DFT results

Task: estimate the harmonic transition-state theory on optB88-vdW//rev-vdW-DF2 result for the elementary step SiH3SiH2* + * → SiH3* + SiH2* on Mo(321) (remark: the same calculation in rev-vdW-DF2 missed its lab check on barriers; the barrier may be far too high, as the path may not begin at the reactant's lowest pose).
Answer: log10 of the backward rate constant in s⁻¹ (300 °C, per site at unit coverages) -2.9

Q: What does harmonic transition-state theory on RPBE//rev-vdW-DF2 give for the step in which adsorbed NH3 and adsorbed F react to give adsorbed NH2 and adsorbed HF on Ru(0001)?
A: The log10 of the backward rate constant in s⁻¹ (300 °C, per site at unit coverages) is 9.6.

Task: estimate the harmonic transition-state theory on optB88-vdW//rev-vdW-DF2 result for the reaction MoHCp2* → MoH(Cp)* + (Cp)* on Si-terminated tetragonal MoSi2(112) (remark: the same calculation in rev-vdW-DF2 missed its lab check on barriers; the surface itself rearranges).
Answer: log10 of the backward rate constant in s⁻¹ (300 °C, per site at unit coverages) -6.8